revTPSS run on Nb2Mn3Ge (space group R-3m) finished: mean density of states in a window of roughly ±0.4 eV centred on E_F = 1.008 states/eV per atom, degree of spin polarisation around E_F = 34.78 %, maximum site-projected spin moment = 1.409 Bohr magnetons
PET-OMat-S (machine-learned potential) run on Ta6RhPt5 (space group Immm) (remark: without LO-TO splitting) finished: highest-frequency Γ mode without LO–TO splitting = 194 cm-1